Compound, Space group, System, Functional, Remark, Result
an extra Al atom in amorphous W64B20N16, -, "relaxed from the largest voids, mean over sites", DFT (r2SCAN), this method missed its lab check; a learned potential made the glass; other atoms move most in some hops; single hops understate the barrier to diffusion, "lowest barrier for a single hop 1.42 eV; E_sol(TS) of the lowest-barrier hop, ref. bulk Al 1.80 eV"
monoclinic HfO2, P21/c, "interstitial C, net spin 1 μB at charge -1 and 0 μB at charge -2, in a metastable form at charge -1", HISS, one charge is never the lowest (negative U); such values missed their lab check, emission FWHM at 0 K for electron capture in charge state -1 0.53 eV
reaction PhEt* + O* → cyclo[C(CHCH3)CHCHCHCHCH]* + OH* on Mo(321), -, PhEt: ethylbenzene, harmonic transition-state theory on rev-vdW-DF2, this method missed its lab check on barriers, "200 °C forward rate constant per site at unit coverages, log10(k/s⁻¹) 1.4; 300 °C forward rate constant per site at unit coverages, log10(k/s⁻¹) 3.3; 400 °C forward rate constant per site at unit coverages, log10(k/s⁻¹) 4.7; lg(k_rev/s⁻¹) at 300 °C, site-normalised, unit coverages 1.7"
WSi₂, I4/mmm, "C11b structure, under a constant hydrostatic tension of 2 GPa, in shear on (110) along [1-11], other stresses relaxed, stress and strain counted from the hydrostatic state", DFT (r2SCAN), -, enthalpy per atom relative to the unsheared state at a shear strain of 1.4% 1.7 meV per atom; enthalpy per atom relative to the unsheared state at a shear strain of 3.5% 10.4 meV per atom; enthalpy per atom relative to the unsheared state at a shear strain of 7% 40.8 meV per atom; enthalpy per atom relative to the unsheared state at a shear strain of 10.5% 89.6 meV per atom; enthalpy per atom relative to the unsheared state at a shear strain of 14% 153.5 meV per atom; enthalpy per atom relative to the unsheared state at a shear strain of 17.5% 228.9 meV per atom
amorphous In-Ga-Zn-O (In:Ga:Zn = 3:1:2), -, "O atom (bonded to 1 In, 1 Ga and 1 Zn; 2.93 Å from the defect) at an O vacancy (charge 0; the missing O was bonded to 1 In and 3 Zn; nearest metals In at 1.7 Å, Zn at 2.0 Å, Zn at 2.3 Å, Zn at 2.5 Å and Zn at 3.4 Å)", LAK on r2SCAN geometries, such values missed their lab check; a learned potential made the glass; it may ionize in a larger cell, ¹⁷O C_Q 5.15 MHz
"Pca2_1 Hf₀.₅Zr₀.₅O₂:W with 6.25% W and 3.12% charge-compensating vacancies, both on the cation sublattice", -, "stress-free, one quasi-random Zr15Hf14W2O64 cell, uniform polarization reversal through the tetragonal structure", r2SCAN+rVV10, this method missed its lab check; the tetragonal structure is distorted; real films switch at far lower fields, "forward-switching intrinsic Ec, from the steepest gradient of the energy–polarization path 11.9 MV/cm; backward intrinsic coercive field (maximum-slope estimate from the switching path) 11.3 MV/cm"
the reaction Ru(CH2CHCH2)2(cod)* → Ru(CH2CHCH2)(cod)* + CH2CHCH2* on Ru(0001), -, "cod: 1,5-cyclooctadiene", harmonic transition-state theory on rev-vdW-DF2, "this method missed its lab check on barriers; it probably has a faster way to split; only an estimate, as no saddle converged", "log10 kf(200 °C) in s⁻¹ 9.5; log10 kf(300 °C) in s⁻¹ 10.2; log10 kf(400 °C) in s⁻¹ 10.7; lg(k_rev/s⁻¹) at 300 °C, site-normalised, unit coverages -13.2; reactive sticking coefficient at 300 °C (log10) 0.0"
α-cristobalite SiO2(101) with 2.4 OSiMe3 and 2.4 OH per nm², -, "C atom (in C2H4O; bonded to 3 H and C) of reacted MeCHO (turned into C3H7O (with CH3 from the slab, on Si)), coverage 0.61 per nm²", r2SCAN ΔSCF on r2SCAN+rVV10 geometries, "its lab check passed, but had no case like this; one of several forms of this termination; other products may be lower", "EB(C 1s) (adsorbate-free surface E_vac = 0, calibrated to one experimental line) 289.94 eV"
HN(CH3)2 adsorbed on Hf/N-terminated HfN(100), -, -, detailed balance with unit sticking on r2SCAN+rVV10//rev-vdW-DF2, the same calculation in rev-vdW-DF2 missed its lab check on binding energies; the program warned about an electronic state, log10 of the thermal desorption rate constant k_des in s⁻¹ at 200 °C 3.2; log10 of the thermal desorption rate constant k_des in s⁻¹ at 300 °C 5.5; log10 of the thermal desorption rate constant k_des in s⁻¹ at 400 °C 7.1
cubic In₂O₃, -, "Na_In, charge -2, on the In site with 6 O at 2.18 Å", DFT (r2SCAN), "such values missed their lab check, which had only other elements", "In 3d ΔBE (initial state, defective minus perfect crystal, 6-atom average at 3.3 Å from the defect center) -0.86 eV; In 3d ΔBE (initial state, defective minus perfect crystal, 3-atom average at 3.8 Å from the defect center) -0.68 eV"
Zn₂SiO₄ in non-crystalline form, -, "reaction Si-O + H2O → Si-OH + H-O of one molecule with one Si-O bond, at one 1.62 Å bond picked for a low transition state, with the attacked Si bonded to 4 O, and the leaving O to 1 Si and 2 Zn at angles of 95° and 142° to the bond", r2SCAN on r2SCAN+rVV10 geometries, not checked against measurements; a learned potential made the glass; other bonds change too; the search is unsure in glasses with a metal; includes a lasting rearrangement of the glass, pre-reaction complex (PRC) formation energy from the free gas molecule and the empty glass host -0.66 eV
amorphous indium gallium oxide with an atomic In:Ga ratio of 1:1, -, "In atom (bonded to 5 O; 2.86 Å from the defect) at interstitial H (charge +1; as a hydroxyl; nearest metals Ga at 2.4 Å, In at 2.7 Å, Ga at 2.8 Å, In at 2.9 Å and In at 3.1 Å)", DFT (r2SCAN), "not checked against measurements; a learned potential made the glass; includes a lasting rearrangement of the glass; without the cell's charged background, about 0.2 eV higher per unit of positive charge; with the core hole its sign may differ", initial-state contribution to the In 1s binding energy shift from the average over In atoms in the defect-free film -0.01 eV; initial-state chemical shift of the In 1s XPS binding energy from the same atom's defect-free value -0.05 eV